First-principles data

single Cu adatom on Al(111) with 0.25 ML Mg substituted into the top layer | r2SCAN+rVV10 (remark: the added element's arrangement is assumed) | nearest-neighbour distance to Al at the saddle point for the most facile hop 2.30 Å | adatom height at the transition state of the easiest hop, relative to the clean surface's outermost atom 1.46 Å | magnitude of the Hirshfeld atomic spin population N↑ − N↓ of the adatom at the easiest hop's saddle point 0.00 μ_B
cubic Mo in Im-3m, unsupported Ø 1.95 nm nanowire with [100] axial orientation, made, 60 atoms per period | r2SCAN meta-GGA (remark: this method missed its lab check on elements' work functions) | Φ 4.14 eV
single H adatom supported on a WS₂ monolayer sheet | transition-state theory on r2SCAN+rVV10 (remark: this method missed its lab check on barriers) | jump rate per path along the easiest diffusion direction at 25 °C 2.3e+09 s⁻¹ | jump rate per path along the easiest diffusion direction at 100 °C 1.4e+10 s⁻¹ | jump rate per path along the easiest diffusion direction at 250 °C 1.2e+11 s⁻¹ | jump rate per path along the easiest diffusion direction at 400 °C 4.3e+11 s⁻¹
amorphous In2O3, O atom (neighbours In at 2.03 Å (which has 5 O), In at 2.07 Å (6 O), In at 2.17 Å (6 O)), defect-free, quenched sample 7, 1 eV broadening, energy scale calibrated to ZnO's measured peak | LAK with a full core hole on r2SCAN geometries (remark: such values missed their lab check; a learned potential made the glass) | photon energy at which the O K-edge absorption cross section first reaches 0.25 Mb 531.13 eV | O K-edge XAS centroid (528–548 eV) 538.27 eV | position of the 1st of 3 absorption peaks at the O K edge 533.3 eV | O K-edge photoabsorption peak location (no. 2 of 3) 538.5 eV | O K-edge absorption peak energy (3rd of 3 peaks) 542.0 eV
reaction TiI* → Ti* + I* on Al-terminated γ-TiAl(110) precovered with 17.5 Al per nm², surface cell area 1.37 nm² | RPBE//rev-vdW-DF2 | intrinsic activation energy of the surface step, from the adsorbed reactant 1.05 eV | reverse activation barrier from the separately adsorbed products 0.28 eV | coverage-induced shift of the transition-state energy from its clean-surface value, both relative to the gas phase 0.31 eV
the reaction Ni(Me-amd)2* → Ni(Me-amd)* + Me-amd* on Ni/Si-terminated NiSi(111) precovered with 5.2 Cl per nm², 1.54 nm² cell, Me-amd: N,N'-dimethylacetamidinate | harmonic transition-state theory on RPBE//rev-vdW-DF2 (remark: the saddle has no imaginary mode on a rigid slab; the surface itself rearranges; the layer rearranges into a higher form than its reference, and a lower one may exist; the search may have missed a lower arrangement of the layer; may be too fast, as any rise to the separated fragments isn't counted) | log10 of the reactive sticking probability at 300 °C, assuming no blocking by the layer -7.5
tetragonal (P42/nmc) ZrO2 with La on 9.38% of the cation sites and V on 9.38% of the cation sites, stress-free, one quasi-random Zr26La3V3O64 cell | HSE06 hybrid DFT (remark: not checked against measurements; the tetragonal cell is distorted, and is tetragonal only on average) | theoretical energy gap (counting any defect levels) 4.02 eV
monoclinic ZrO₂ in P2₁/c, C_{O} defect, O site with Zr coordination number 3 and average bond distance 2.09 Å, supercell moment 2 μB for charge +2, 1 μB for charge +1, metastable atomic arrangement for charge +1 | r2SCAN + one-dimensional multiphonon theory with HSE06 coupling (remark: one charge is never the lowest (negative U); the spin is unsure; the host also self-traps holes; such values missed their lab check badly, and real capture can be far faster) | hole capture cross section by direct multiphonon emission at 300 K for the defect in charge state +1 6.3e-22 cm²
bare HfO₂(-111) (monoclinic), reaction MeOH → OMe* + H* (dissociative adsorption), 1.31 nm² supercell | HSE06-D3(BJ)//r2SCAN+rVV10 (remark: r2SCAN+rVV10 missed its lab check on barriers) | reaction barrier with respect to the adsorbed initial state 0.27 eV | E_TS relative to the separated reactants -1.21 eV | reverse barrier height 0.31 eV
cadmium telluride CdTe, Mo_{Cd} defect, net spin moment: 2 μB for charge +2, 3 μB for charge +1 | HISS (remark: such values missed their lab check) | FWHM at 0 K of the luminescence from electron capture by a centre of charge +2 0.13 eV
hafnium zirconium oxide HfZrO₄ in P-1, Sr_{Hf} defect, ordered alloy, under the most favorable growth conditions for the defect, Δμ_Sr = -5.72 eV and Δμ_Hf = -9.21 eV relative to the elemental phases | r2SCAN with HSE06 band edges (remark: not checked against measurements) | formation energy (charge 0, Fermi level at VBM) 4.49 eV | formation energy (charge -2, Fermi level at VBM) 6.75 eV | E_form (E_F at midgap) 1.37 eV
amorphous In-Ga-O with In:Ga = 1:1, O atom (bonded to 2 In and 1 Ga; 3.31 Å from the defect) at interstitial H (charge -1; as a hydroxyl; nearest metals Ga at 2.5 Å, In at 2.5 Å, In at 2.7 Å, In at 2.7 Å and In at 2.8 Å) | LAK on r2SCAN geometries (remark: such values missed their lab check; a learned potential made the glass; it may ionize in a larger cell; metals trap two of the electrons, and in HSE06 such forms are almost never as stable as charge +1; includes a lasting rearrangement of the glass) | NQCC C_Q for ¹⁷O 5.07 MHz